DFT results

Calculations on aluminum substituting for nickel at the Σ5 (210)[001] symmetric tilt grain boundary in fluorite NiSi₂ (segregation site: most compressed Ni, boundary area per solute atom = 1.30 nm²) with r²SCAN (remark: not checked against measurements) yield an E_seg relative to a substitutional site in bulk NiSi₂ (negative if bound) of -0.03 eV.